{"formula": "TaPtSi", "sg": "P63mc", "xc": "DFT (LDA)", "ΔH_f [eV atom⁻¹]": -0.58}